Computed values

Task: estimate the DFT (LDA) result for InAlZnO4 in R3m, no. 160 (-1% biaxial strain in the (0001) plane) (remark: doubtful).
Answer: hole eff. mass (directional harmonic avg.) 2.468 mₑ

Task: estimate the DFT-PBE result for Pb2HfTiO6 in P4mm.
Answer: hole eff. mass (directional harmonic avg.) 0.565 mₑ